Calculated properties

LaSnO in P4/nmm (no spin) was studied in DFT-r2SCAN, where its enthalpy of formation equals -2.36 eV atom⁻¹.

Within DFT-r2SCAN, TiBi2 in #140 is found to have an enthalpy of formation of -0.16 eV atom⁻¹.

Mo2O5 in #59 was studied in r2SCAN+U, where its enthalpy of formation equals -1.92 eV atom⁻¹.

Ti4VC5 in #139 was studied in DFT-r2SCAN, where its enthalpy of formation equals -0.89 eV atom⁻¹.

Within DFT-r2SCAN, La12Ni23Rh36Ga in #187 is found to have an enthalpy of formation of -0.38 eV atom⁻¹.

Within DFT-r2SCAN, Sn2Te3 in #62 is found to have an enthalpy of formation of -0.18 eV atom⁻¹.

Within r2SCAN+rVV10, Ge2SeS in P21/m is found to have an enthalpy of formation of -0.24 eV atom⁻¹.

Within DFT-HSE06, Sr7Bi16CuO48 in C2/m is found to have an enthalpy of formation of -1.20 eV atom⁻¹.

TiPd5 in #65 was studied in DFT-r2SCAN, where its enthalpy of formation equals -0.49 eV atom⁻¹.

Within DFT-r2SCAN, Mn2Ru3Ga4 in #164 is found to have an enthalpy of formation of -0.23 eV atom⁻¹.

LaCo2Ge2 in I4/mmm was studied in DFT-r2SCAN, where its enthalpy of formation equals -0.54 eV atom⁻¹.

Ba2LaTaO6 in C2/m was studied in DFT-HSE06, where its enthalpy of formation equals -3.19 eV atom⁻¹.

LaCrOS2 in Pnma was studied in r2SCAN+rVV10, where its enthalpy of formation equals -2.33 eV atom⁻¹.

Within r2SCAN+rVV10, ScInSe3 in #36 is found to have an enthalpy of formation of -1.30 eV atom⁻¹.

Within DFT-r2SCAN, Sr5Pb3 in #140 is found to have an enthalpy of formation of -0.71 eV atom⁻¹.

Within r2SCAN+rVV10, Ni2Te in #129 is found to have an enthalpy of formation of -0.05 eV atom⁻¹.

Sc5Sn3 in #193 was studied in r2SCAN+rVV10, where its enthalpy of formation equals -0.78 eV atom⁻¹.

Ni5Rh6 in #2 was studied in DFT-r2SCAN, where its enthalpy of formation equals 0.03 eV atom⁻¹.

AuCd3 in P-3c1 was studied in r2SCAN+rVV10, where its enthalpy of formation equals -0.16 eV atom⁻¹.

Within DFT-r2SCAN, body-centered tetragonal Pa (nonmagnetic calculation) is found to have an enthalpy of formation of 0.00 eV atom⁻¹.

Within DFT-r2SCAN, Y4BiSe2 in #63 is found to have an enthalpy of formation of -1.46 eV atom⁻¹.

Within DFT-r2SCAN, CdBeS2 in #33 is found to have an enthalpy of formation of -0.98 eV atom⁻¹.

NbOBr2Cl in C2 was studied in r2SCAN+rVV10, where its enthalpy of formation equals -1.71 eV atom⁻¹.

Within DFT-r2SCAN, Nb36PtGa17C18 in #187 is found to have an enthalpy of formation of -0.60 eV atom⁻¹.